Simulation summary

Ba₃Mg₆Bi₅Sb (P3m1, trigonal), face: (0 0 1) | a search for surface states (r2SCAN) | computed part of the gap that surface states fill: 0.00 eV | computed reach of filled surface states into the gap: 0.00 eV | computed reach of empty surface states into the gap: 0.00 eV
LiHg₂InTe₄ (I4̄2m, tetragonal) | a search for surface states (r2SCAN+rVV10) | computed part of the gap that surface states fill: 0.00 eV | computed reach of filled surface states into the gap: 0.00 eV | computed reach of empty surface states into the gap: 0.00 eV
CaAl2Si2-type BaMg2As2 (P-3m1) | a search for surface states (r2SCAN) | computed part of the gap that surface states fill: 0.00 eV | computed reach of filled surface states into the gap: 0.00 eV | computed reach of empty surface states into the gap: 0.00 eV